r2SCAN+rVV10 predicts that Y3S5 [P2_1, No. 4] has a ΔE_f of -2.26 eV per atom.
r2SCAN+U predicts that Ba2NiPdO5 [P-1, No. 2] has a ΔE_f of -1.87 eV per atom.
r2SCAN predicts that ZrTaN3 [Pnma, No. 62] has a ΔE_f of -1.45 eV per atom.
r2SCAN+rVV10 predicts that LaHfO2(AsO4) [P-1] has a ΔE_f of -3.04 eV per atom.
r2SCAN predicts that Rb3Ba5Ni4Ir4O24 [P-6m2, No. 187] has a ΔE_f of -1.63 eV per atom.
r2SCAN+rVV10 predicts that KCdOF [P6_3mc, No. 186] has a ΔE_f of -1.95 eV per atom.
r2SCAN predicts that Sr3In2N4 [C2/c, No. 15] (spin polarization neglected) has a ΔE_f of -0.53 eV per atom.
r2SCAN+rVV10 predicts that Ag2RhSiSe5 [P21/m] has a ΔE_f of -0.34 eV per atom.
HSE06 gives Pb2TiReO6 [C2/m, No. 12] a ΔE_f of -1.78 eV per atom.
r2SCAN gives La3O4 [R-3m] a ΔE_f of -3.47 eV per atom.
r2SCAN+rVV10 predicts that Ac2MgAgSbAs2 [R3m, No. 160] has a ΔE_f of -1.14 eV per atom.
r2SCAN+rVV10 gives CsMoO3F [I-42m, No. 121] a ΔE_f of -2.49 eV per atom.
PBEsol predicts that KSr2RuNb2O9 [P2/m, No. 10] has a ΔE_f of -2.54 eV per atom.
r2SCAN predicts that TiAg5Hg [P4/nmm, No. 129] has a ΔE_f of -0.03 eV per atom.
In the lab, MnF2 (P42/mnm) shows a formation enthalpy of -803 kJ/mol (298 K). r2SCAN gives rutile manganese(II) fluoride a ΔE_f of -2.89 eV per atom.
r2SCAN gives barium dimolybdate (BaMo2O7) [P2_1/c, No. 14] (spin polarization neglected) a ΔE_f of -2.46 eV per atom.
r2SCAN predicts that Y3MgSn2 [Pmc2_1, No. 26] has a ΔE_f of -0.68 eV per atom.
r2SCAN+U gives CrTiSiO5 [C2/c] a ΔE_f of -2.90 eV per atom.
r2SCAN+rVV10 gives Ga2Ge3Bi5 [P1, No. 1] a ΔE_f of 0.06 eV per atom.
r2SCAN+rVV10 gives ScInSe3 [Fddd, No. 70] a ΔE_f of -1.26 eV per atom.
r2SCAN+rVV10 gives Ag2ScSbO5 [P3] a ΔE_f of -1.76 eV per atom.
r2SCAN+rVV10 predicts that Bi2FeMoO7 [Cc, No. 9] has a ΔE_f of -1.68 eV per atom.
r2SCAN+rVV10 predicts that SnSiF [P-1, No. 2] has a ΔE_f of -1.32 eV per atom.
r2SCAN predicts that W4Ge3 [P4/nmm, No. 129] has a ΔE_f of 0.12 eV per atom.